* Cl2F4Rb2Rh (space group I4/mmm): r²SCAN shifted to the HSE06 gap long-wavelength limit of the optical refractive index n∞ 1.71, electronic dielectric constant 2.92, real refractive index (589 nm) 1.76, long-wavelength birefringence 0.171, birefringence at 589 nm 0.190, direct absorption onset at α = 1 μm⁻¹ 2.28 eV
* AuBaPt2 (space group R-3m): DFT (r2SCAN) plasma energy ħω_p 6.17 eV, root-mean-square Fermi velocity 9.32 ×10⁵ m/s, electrical resistivity times electron MFP 12.3 ×10⁻¹⁶ Ω m², minimum plasma frequency 2.19 eV, plasma frequency along the direction where it is highest 7.40 eV, resistivity–mean free path product along the best axis 8.66 ×10⁻¹⁶ Ω m²
* ZrNiSi2 (space group Immm): DFT (r2SCAN) mean net atomic charge of Zr from Bader analysis 1.57 e, mean net atomic charge of Ni from Bader analysis -1.12 e, mean net atomic charge of Si from Bader analysis -0.23 e
* LiIn2VCl5 (space group Cmc21): r²SCAN+U+rVV10 zz component of the Li electric-field-gradient tensor in its principal axis system 0.089 ×10²¹ V/m², lithium electric field gradient (EFG) asymmetry parameter 0.76, unsigned quadrupole coupling constant (QCC) of Li 0.086 MHz, highest Li NQR frequency 0.047 MHz, zz component of the V electric-field-gradient tensor in its principal axis system 0.70 ×10²¹ V/m², vanadium electric field gradient (EFG) asymmetry parameter 0.10
* Al3BrGe3Li4O12 sodalite: hybrid DFT (HSE06) computed bandgap energy 5.30 eV
* As3IrO9 (space group P-1): DFT (r2SCAN) first-neighbor distance r(As–O) 1.66 angstrom, first-neighbor distance r(Ir–O) 2.03 angstrom
* I2Y (space group R3m): r²SCAN+rVV10 shifted to the HSE06 gap refractive index at 589 nm (E ⊥ c) 3.17, refractive index along the c axis at 589 nm 2.43
* GaNi6Ru (space group Fmmm): DFT (r2SCAN) average Bader volume per Ni atom 10.8 Å³, average Bader volume per Ru atom 14.6 Å³, average Bader volume per Ga atom 11.0 Å³
* C4H18Ca2Cl4O8 (space group P21/c): r²SCAN+rVV10 distance to the convex hull 89 meV/atom, cohesive energy 4.06 eV/atom, crystallographic density Dx 1.83 g/cm3
* Rh6Zn5Zr (space group Cmmm): DFT (r2SCAN) imaginary part of the interband dielectric function at 3 eV 15, imaginary part of the interband dielectric function at 5 eV 8.3
* Y3Al3Ge2 (space group Cmcm): DFT (r2SCAN) average Bader volume per Y atom 17.4 Å³, average Bader volume per Al atom 18.4 Å³, average Bader volume per Ge atom 32.2 Å³
* PdSiF6 (space group R-3): DFT (r2SCAN) single-crystal elastic constant C15 -20.0 GPa
* C8H9ClN4O (space group P-1): r²SCAN+rVV10 zz component of the O electric-field-gradient tensor in its principal axis system 14.4 ×10²¹ V/m², oxygen electric field gradient (EFG) asymmetry parameter 0.50, unsigned quadrupole coupling constant (QCC) of O 8.90 MHz, highest O NQR frequency 2.56 MHz, zz component of the Cl electric-field-gradient tensor in its principal axis system -3.84 ×10²¹ V/m², chlorine electric field gradient (EFG) asymmetry parameter 0.44
* Ag3CaSn4Sr2 (space group P-4m2): DFT (r2SCAN) volume-normalized absorption cross section of a small nanosphere in water (400–700 nm) 24 μm²/μm³, volume-normalized absorption cross section of a small nanosphere in water (700–1350 nm) 5.2 μm²/μm³
* C2FeO6Tl (space group R-3): r²SCAN+U C 2p electron count per atom (filled states) 1.4, centre of gravity of the occupied C 2p states with respect to the top of the valence band -6.31 eV, O 2p electron count per atom (filled states) 4.8, centre of gravity of the occupied O 2p states with respect to the top of the valence band -3.48 eV
* Au4TiZn (space group C2/m): DFT (r2SCAN) DOS at EF with SOC 0.35 per eV per atom